Formula	Space group	System	Functional	Remark	Result
SrAu2SiSe4	No. 23	(010) surface plane, d_slab = 7.7 Å	PET-OMat-S (machine-learned potential)	-	surface energy 0.27 J/m²
ordered MgSe0.5Te0.5	No. 122	-	HSE06 hybrid DFT	-	theoretical band gap 3.22 eV
rock-salt TaC	No. 225	Na_Ta defect, substituted fraction x = 1/27	HSE06 hybrid DFT	doubtful	substitution energy 3.31 eV
Ba2MgSO6	No. 225	(110) surface plane, d_slab = 11.0 Å	DFT-LDA	-	theoretical smallest direct gap 1.165 eV